First-principles data

Calculations on a free pair of neutral beryllium and potassium atoms (lowest state found, E(AB) − E(A) − E(B)) with scalar-relativistic LDA (remark: not checked against measurements) yield a pair potential V(r) at r = 0.7 Å of 100.3 eV, a pair potential V(r) at r = 0.8 Å of 66.85 eV, a pair potential V(r) at r = 0.9 Å of 44.07 eV, a pair potential V(r) at r = 1 Å of 29.09 eV, a pair potential V(r) at r = 1.1 Å of 19.52 eV and a pair potential V(r) at r = 1.2 Å of 13.48 eV.
With scalar-relativistic CCSD(T), we obtain for a system of two uncharged Ti atoms in free space (lowest state found, E(AB) − E(A) − E(B)) (remark: not checked against measurements) a pair potential V(r) at r = 0.6 Å of 538.7 eV, a pair potential V(r) at r = 0.7 Å of 293.9 eV, a pair potential V(r) at r = 0.8 Å of 169.7 eV, a pair potential V(r) at r = 0.9 Å of 106.9 eV, a pair potential V(r) at r = 1 Å of 65.67 eV and a pair potential V(r) at r = 1.1 Å of 40.25 eV.
Calculations on a free pair of neutral beryllium and boron atoms (lowest state found, E(AB) − E(A) − E(B)) with scalar-relativistic PBE0 (remark: not checked against measurements) yield a pair potential V(r) at r = 0.05 Å of 4340.9 eV, a pair potential V(r) at r = 0.07 Å of 2808.4 eV, a pair potential V(r) at r = 0.1 Å of 1721.8 eV, a pair potential V(r) at r = 0.125 Å of 1246.0 eV, a pair potential V(r) at r = 0.15 Å of 943.6 eV and a pair potential V(r) at r = 0.2 Å of 584.8 eV.
With scalar-relativistic LDA, we obtain for a free pair of neutral zinc and bromine atoms (lowest state found, E(AB) − E(A) − E(B)) (remark: not checked against measurements) a pair potential V(r) at r = 2 Å of -1.772 eV and a pair potential V(r) at r = 2.2 Å of -2.230 eV.
Calculations on an isolated pair of neutral K and Rb atoms (lowest electronic state found, relative to the separate atoms) with scalar-relativistic PBE0 (remark: not checked against measurements) yield a pair potential V(r) at r = 3.25 Å of -0.158 eV and a pair potential V(r) at r = 3.5 Å of -0.331 eV.
Calculations on a free pair of neutral carbon and fluorine atoms (lowest state found, E(AB) − E(A) − E(B)) with scalar-relativistic Hartree-Fock (remark: not checked against measurements) yield a pair potential V(r) at r = 0.05 Å of 11174.3 eV, a pair potential V(r) at r = 0.07 Å of 7157.1 eV, a pair potential V(r) at r = 0.1 Å of 4291.7 eV, a pair potential V(r) at r = 0.125 Å of 3021.2 eV, a pair potential V(r) at r = 0.15 Å of 2216.7 eV and a pair potential V(r) at r = 0.2 Å of 1303.3 eV.
With scalar-relativistic r2SCAN, we obtain for an isolated pair of neutral In and Re atoms (lowest electronic state found, relative to the separate atoms) (remark: not checked against measurements) a pair potential V(r) at r = 0.4 Å of 8130.4 eV, a pair potential V(r) at r = 0.45 Å of 5616.2 eV, a pair potential V(r) at r = 0.5 Å of 3996.7 eV, a pair potential V(r) at r = 0.6 Å of 2178.5 eV, a pair potential V(r) at r = 0.7 Å of 1248.0 eV and a pair potential V(r) at r = 0.8 Å of 731.4 eV.
Calculations on a free pair of neutral magnesium and vanadium atoms (lowest state found, E(AB) − E(A) − E(B)) with scalar-relativistic MP2 (remark: not checked against measurements) yield a pair potential V(r) at r = 0.15 Å of 9674.9 eV, a pair potential V(r) at r = 0.2 Å of 5524.0 eV, a pair potential V(r) at r = 0.25 Å of 3470.8 eV, a pair potential V(r) at r = 0.3 Å of 2359.3 eV, a pair potential V(r) at r = 0.35 Å of 1656.5 eV and a pair potential V(r) at r = 0.4 Å of 1153.1 eV.
With scalar-relativistic MP2, we obtain for a free pair of neutral titanium and yttrium atoms (lowest state found, E(AB) − E(A) − E(B)) (remark: not checked against measurements) a pair potential V(r) at r = 0.8 Å of 314.2 eV, a pair potential V(r) at r = 0.9 Å of 192.4 eV, a pair potential V(r) at r = 1 Å of 122.3 eV, a pair potential V(r) at r = 1.1 Å of 77.59 eV, a pair potential V(r) at r = 1.2 Å of 49.14 eV and a pair potential V(r) at r = 1.3 Å of 30.71 eV.
Calculations on an isolated pair of neutral Kr and W atoms (lowest electronic state found, relative to the separate atoms) with scalar-relativistic MP2 (remark: not checked against measurements; lacks spin-orbit coupling, which matters here) yield a pair potential V(r) at r = 3 Å of 0.084 eV and a pair potential V(r) at r = 3.25 Å of 0.007 eV.
With scalar-relativistic MP2, we obtain for a free pair of neutral beryllium and technetium atoms (lowest state found, E(AB) − E(A) − E(B)) (remark: not checked against measurements) a pair potential V(r) at r = 0.8 Å of 80.97 eV, a pair potential V(r) at r = 0.9 Å of 49.09 eV, a pair potential V(r) at r = 1 Å of 30.06 eV, a pair potential V(r) at r = 1.1 Å of 18.84 eV, a pair potential V(r) at r = 1.2 Å of 11.54 eV and a pair potential V(r) at r = 1.3 Å of 7.022 eV.
With scalar-relativistic CCSD(T), we obtain for a free pair of neutral technetium and lutetium atoms (lowest state found, E(AB) − E(A) − E(B)) (remark: not checked against measurements) a pair potential V(r) at r = 0.4 Å of 6988.1 eV, a pair potential V(r) at r = 0.45 Å of 4891.7 eV, a pair potential V(r) at r = 0.5 Å of 3430.6 eV, a pair potential V(r) at r = 0.6 Å of 1788.4 eV, a pair potential V(r) at r = 0.7 Å of 1008.2 eV and a pair potential V(r) at r = 0.8 Å of 587.2 eV.